DFT results

formula & symmetry & case & theory & theoretical VBM–CBM gap [eV] \\
\hline
HfSiC2 & R3m & (11-20) surface, 6.6 Å film & HSE06@PBE & 1.6 \\